Computed values

At the DFT (r2SCAN) level, the neutral point defect Al_Pt (next to 2 Al, 1 Ge, 4 Pt and 4 Sc) in Sc2Pt4AlGe (Amm2, No. 38) (24-atom supercell, elemental reference states) shows a defect formation energy of 1.08 eV.
At the DFT-PBEsol level, the neutral point defect v_Se (next to 2 Sn and 1 Ti) in a sheet of TiSnS3Se (36-atom supercell, elemental reference states) (remark: doubtful) shows a defect formation energy of 1.00 eV.
At the r2SCAN+rVV10+SOC level, the neutral point defect v_S (site 6 of 6) in CdZn7S6Te2 (P3m1, No. 156) (48-atom supercell, elemental reference states) (remark: doubtful: it includes the strain energy of another functional's geometry) shows a defect formation energy of 4.30 eV.
According to DFT-PBEsol, the neutral point defect v_Co (next to 12 Co) in Co7Cu (Fm-3m, No. 225) (Cu-rich limit, 32-atom supercell) has a defect formation energy of 2.17 eV.
According to PET-OMAD-S (machine-learned potential), the neutral point defect v_Zn (next to 2 S and 2 Te) in Cd3Zn2S4Te (Imm2, No. 44) (30-atom supercell, elemental reference states) has a defect formation energy of 2.20 eV.
At the MACE-MPA-0 (machine-learned potential) level, the neutral point defect S_i in VSnS3Te (P3m1, No. 156) (24-atom supercell, elemental reference states) (remark: doubtful: it includes the strain energy of another functional's geometry) shows a defect formation energy of 2.02 eV.
According to OFR2, the neutral point defect Ge_Si (site 6 of 6) in GeSi5 (R3, No. 146) (Si-rich limit, 48-atom supercell) (remark: doubtful: it includes the strain energy of another functional's geometry) has a defect formation energy of -0.09 eV.
At the DFT (LDA) level, the neutral point defect v_Te (site 2 of 3) in Ba2AlTe4 (P21/m, No. 11) (28-atom supercell, elemental reference states) (remark: doubtful: it includes the strain energy of another functional's geometry) shows a defect formation energy of 2.62 eV.
At the DFT-PBEsol level, a neutral Ga vacancy (14-fold site) in Ir3PtGa4 (P4/mmm) (32-atom cell, from the pure elements) shows a defect formation energy of 1.97 eV.
At the DFT (LDA) level, the neutral point defect v_Pt (site 3 of 3) in Pt5NiCu6 (Immm, No. 71) (36-atom supercell, elemental reference states) (remark: doubtful: it includes the strain energy of another functional's geometry) shows a defect formation energy of 1.97 eV.
At the MACE-MPA-0 (machine-learned potential) level, the neutral point defect v_Br (6-fold site) in ordered TlBr0.6I0.4 (C2/m, No. 12) (30-atom supercell, elemental reference states) shows a defect formation energy of 1.93 eV.
At the DFT (r2SCAN) level, the neutral point defect v_Sb (site 1 of 3) in Ca2Pd3AgSb4 (P-4m2, No. 115) (30-atom supercell, elemental reference states) shows a defect formation energy of 0.84 eV.
According to hybrid DFT (HSE06), the neutral point defect Si_Mg in BaMg2AgSi (I4mm, No. 107) (25-atom supercell, elemental reference states) (remark: doubtful: it includes the strain energy of another functional's geometry) has a defect formation energy of 0.42 eV.
At the hybrid DFT (HSE06) level, the neutral point defect v_Se (next to 3 Pb and 3 Sn) in Pb2SnSe2Te (P3m1, No. 156) (24-atom supercell, elemental reference states) shows a defect formation energy of 2.29 eV.
According to DFT (r2SCAN), a neutral N interstitial in Ni3InSn5 (P6/mmm) (27-atom cell, from the pure elements) has a defect formation energy of 1.11 eV.
According to DFT (r2SCAN), the neutral point defect Zn_Mg in MgZnSiO4 (Pmc21, No. 26) (28-atom supercell, elemental reference states) has a defect formation energy of 2.86 eV.